First-principles data

Crystal & Symmetry & System & Method & Density of electronic states g(E) within roughly 0.4 eV on either side of the Fermi level [states/eV per atom] \\
\hline
MoIr & Pmma & - & DFT-PBEsol & 0.662 \\
TiPd4Al3 intermetallic & R-3m & neutral aluminum-site vacancy (V_Al) (site 2 of 2), periodic cell with 32 atoms & DFT-HSE06 & 0.371 \\
LaPo & Fm-3m & - & BEEF-vdW & 0.977 \\
ScCoH3 & Cmcm & neutral H vacancy (4-fold site), 40-atom cell & DFT-HSE06 & 0.113 \\
calcium mercury arsenide (Ca3Hg2As4) & C2/m & - & vdW-DF3-opt1 & 0.140 \\
A15 Nb3In & - & - & DFT (LDA) & 1.348 \\
hafnium zirconium cobalt silicide (Hf3Zr3Co4Si6) & Amm2 & nickel at the cobalt position (Ni_Co) (site 2 of 2), 1 of 12 replaced & DFT-HSE06 & 0.468 \\
Zr2VCN2 & P3m1 & - & OFR2 & 0.437 \\